DFT results

According to r2SCAN with half a core hole, an O atom (of a hydroxyl; neighbours Ga at 1.93 Å (which has 4 O), Ga at 2.03 Å (5 O), In at 2.46 Å (6 O); H at 0.997 Å; 1.0 Å from the defect) at interstitial H (charge +1; as a hydroxyl; nearest metals Ga at 2.5 Å, In at 2.6 Å, Ga at 2.6 Å, Ga at 2.7 Å and In at 2.8 Å) in amorphous In-Ga oxide (In:Ga = 1:5) (remark: such values missed their lab check; a learned potential made the glass) has a shift of the onset of the O K-edge absorption (relative to the same atom without the defect) of 1.76 eV and a shift of the centroid of the O K-edge absorption (relative to the same atom without the defect) of 1.16 eV. At the r2SCAN with half a core hole level, an O atom (of a hydroxyl; neighbours Zn at 2.03 Å (which has 4 O), Zn at 2.05 Å (4 O), In at 2.47 Å (6 O); H at 0.968 Å; 0.97 Å from the defect) at interstitial H (charge +1; as a hydroxyl; nearest metals Zn at 2.5 Å, Zn at 2.5 Å, In at 2.8 Å, Zn at 3.4 Å and In at 3.5 Å) in a-InGaZnO4 at a low density of 5.53 g/cm³ (remark: such values missed their lab check; a learned potential made the glass) shows a shift of the onset of the O K-edge absorption (relative to the same atom without the defect) of 2.41 eV and a shift of the centroid of the O K-edge absorption (relative to the same atom without the defect) of 1.42 eV. At the r2SCAN with a full core hole level, an O atom (neighbours In at 2.04 Å (which has 6 O), In at 2.07 Å (5 O), In at 2.12 Å (6 O); 2.58 Å from the defect) at an O vacancy (charge 0; the missing O was bonded to 3 In and 1 Ga; nearest metals Ga at 1.6 Å, In at 2.0 Å, In at 2.6 Å, In at 2.6 Å and In at 3.6 Å) in amorphous indium gallium zinc oxide with an atomic ratio of In:Ga:Zn = 3:2:1 (remark: such values missed their lab check; a learned potential made the glass) shows a shift of the onset of the O K-edge absorption (relative to the same atom without the defect) of -0.19 eV and a shift of the centroid of the O K-edge absorption (relative to the same atom without the defect) of -0.11 eV. At the r2SCAN with half a core hole level, a hydroxyl's O at interstitial H (charge +1) in amorphous indium gallium zinc oxide with an atomic ratio of In:Ga:Zn = 2:3:1 (remark: such values missed their lab check; a learned potential made the glass; some sites aren't minima in HSE06; some sites include a lasting rearrangement of the glass) shows a shift of the onset of the O K-edge absorption (relative to the same atom without the defect, mean over the 4 sites where it's bonded to 2 Ga) of 1.86 eV, a shift of the onset of the O K-edge absorption (relative to the same atom without the defect, mean over the 3 sites where it's bonded to 2 In and 1 Zn) of 1.96 eV, a shift of the onset of the O K-edge absorption (relative to the same atom without the defect, mean over the 6 sites where it's bonded to 3 In) of 2.22 eV, a shift of the onset of the O K-edge absorption (relative to the same atom without the defect, mean over the 9 sites where it's bonded to 1 In and 1 Ga) of 2.05 eV, a shift of the onset of the O K-edge absorption (relative to the same atom without the defect, mean over the 3 sites where it's bonded to 1 In and 2 Ga) of 2.15 eV and a shift of the onset of the O K-edge absorption (relative to the same atom without the defect, mean over the 4 sites where it's bonded to 1 In, 1 Ga and 1 Zn) of 2.08 eV.